Calculated properties

- GeSe in No. 186, external pressure of 2 GPa: DFT-PBEsol (remark: doubtful: the gap is so narrow that the bands may be inverted) direction-averaged hole mass m$_{h}$ (harmonic mean) 0.155 m_0
- rock-salt YbSe in Fm-3m: DFT-PBE ⟨ε$_{∞}$⟩ 5.811, static refractive index n(0) averaged over directions 2.410, signed birefringence (n$_{ε}$ − n$_{ω}$) 0.000
- TiNbSi$_{2}$ in No. 47, [010] axis strained uniaxially by +3%: DFT-PBE density of states N(E) averaged over approximately E$_{F}$ ± 0.2 eV 0.602 states/eV per atom, average Fermi velocity 4.455 10⁵ m/s, E$_{strained}$ − E$_{unstrained}$ 5.893 meV/atom, applied uniaxial stress (σ > 0 for tension) 3.783 GPa
- Ba$_{2}$SrPbO in No. 123, under biaxial strain of +1.2% in the (001) plane: DFT-PBEsol computed bandgap energy 0.00 eV
- Te in No. 221, +1.5% [110]/[001] shear strain: PET-OMat-S (machine-learned potential) E$_{strained}$ − E$_{unstrained}$ 0.186 meV/atom, tangential stress 0.139 GPa
- Pt3IrAl4 in R3, +2% uniaxial strain along [0001]: DFT-PBEsol computed bandgap energy 0.00 eV
- CaAl$_{2}$S$_{4}$ in No. 227: vdW-DF-cx atomic volume 21.2 A^3/atom
- Sr$_{2}$SnMnO$_{6}$ in No. 164: DFT-PBEsol (remark: not the ground state) direction-averaged hole mass m$_{h}$ (harmonic mean) 2.881 m_0, Hill shear modulus 28.79 GPa, Young's modulus (Voigt–Reuss–Hill average) 76.16 GPa, single-crystal elastic constant C11 129.6 GPa, single-crystal elastic constant C12 38.89 GPa, single-crystal elastic constant C13 19.20 GPa
- GaAl$_{2}$PAs$_{2}$ in No. 119, under biaxial strain of +1% in the (001) plane: GFN1-xTB (tight binding) E$_{strained}$ − E$_{unstrained}$ 1.193 meV/atom, avg. in-plane stress (+ = tension) 0.849 GPa
- TaAsCl in P-3m1: PET-OMat-S (machine-learned potential) (remark: doubtful: it includes the strain energy of another functional's geometry) E$_{f}$ -0.48 eV/atom
- Cr3GaB4 in Pmmm, +2.4% biaxial strain in the (001) plane: PBE+rVV10L atomic volume 9.0 A^3/atom
- ordered Sn$_{0.5}$Ge$_{1.5}$SiN$_{4}$ in No. 44, under biaxial strain of +2% in the (001) plane: DFT-PBEsol computed bandgap energy 1.92 eV